Calculated properties

With PBE+D3(BJ), we obtain for 2H-WSe$_{2}$ (+1.5% biaxial strain in the (0001) plane) a min. optical phonon freq. at Γ (imag. as negative) of 24.97 1/cm, an average electronic part of the relative permittivity of 13.19 and a zero-frequency electronic refractive index (directional average) of 3.632. In experiments on unstrained WSe2 (P63/mmc), the refractive index is 4.5 (at 589 nm, only one index listed).